monoclinic zirconium(IV) oxide (P21/c, #14), defect pair of substitutional Cl on the O site and substitutional Nb on the Zr site, charge -1, spin 1/2, on the O site with 3 Zr at a mean 2.09 Å, about C1 symmetry, nucleus: Zr with 6 O at 2.03 to 2.26 Å and 1 Cl at 2.61 Å, 3.62 Å from the atom with the most spin by PBEsol on HSE06 geometries (remark: hardly checked against measurements for such a metal; the isotropic part is numerically unsure by about 3 MHz; the isotropic part lacks core polarization) → isotropic ⁹¹Zr hyperfine coupling a -14.5 MHz
β-ZrF4(100) with one additional formula unit of ZrF4, ligand transfer F* + SiCl4 → Cl* + SiFCl3, which hands Cl to the added Zr atom (originally bonded to 6 F; already with 2 Cl in place of as many F), 1.54 nm² slab cell by r2SCAN+rVV10 → Bader charge of the reacting F atom at the transition state -0.85 e, Bader charge of the reacting Zr atom at the transition state 2.63 e, Bader charge of the reacting Si atom at the transition state 3.05 e, Bader charge of the reacting Cl atom at the transition state -0.70 e